DFT results

According to DFT-HSE06, half-Heusler HfPdSn (F-43m) has a calculated min. direct gap of 1.76 eV, a calculated band gap with SOC of 0.58 eV and a calculated E_g^dir (with SOC) of 1.56 eV.
At the DFT-HSE06 level, monoclinic SnCu2S3 shows a calculated min. direct gap of 0.58 eV, a calculated band gap with SOC of 0.57 eV and a calculated E_g^dir (with SOC) of 0.57 eV.
At the DFT-HSE06 level, CsHSeO3 (P-1) shows a calculated min. direct gap of 5.89 eV and a calculated band gap with SOC of 5.73 eV.
At the DFT-HSE06 level, monoclinic Y15LuO24 (C2, no. 5) shows a calculated min. direct gap of 5.66 eV, a calculated band gap with SOC of 5.61 eV and a calculated E_g^dir (with SOC) of 5.64 eV.
According to DFT-HSE06, monoclinic ScCsP2Se7 (C2, no. 5) has a calculated min. direct gap of 2.18 eV and a calculated band gap with SOC of 2.16 eV.
According to r2SCAN+rVV10, triclinic C15H11IO2S (P-1, no. 2) has a calculated min. direct gap of 2.82 eV and a calculated band gap with SOC of 2.79 eV.
At the DFT-HSE06 level, triclinic MnO5S (P-1, no. 2) shows a calculated min. direct gap of 0.89 eV.
At the DFT-HSE06 level, Na2SrNpO4 (P2/m) shows a calculated min. direct gap of 3.17 eV.
At the DFT-r2SCAN level, orthorhombic TiCsF5 (Immm, no. 71) shows a calculated min. direct gap of 4.81 eV.
At the DFT-HSE06 level, Ba2VO4 (P21/c) shows a calculated min. direct gap of 2.61 eV.
According to DFT-HSE06, orthorhombic PbTlI2Br (Cmcm, no. 63) has a calculated min. direct gap of 3.03 eV, a calculated band gap with SOC of 2.12 eV and a calculated E_g^dir (with SOC) of 2.12 eV.
At the DFT-HSE06 level, rhombohedral Sc3CeRb3Se8 (R-3m, no. 166) shows a calculated min. direct gap of 1.93 eV, a calculated band gap with SOC of 1.66 eV and a calculated E_g^dir (with SOC) of 1.76 eV.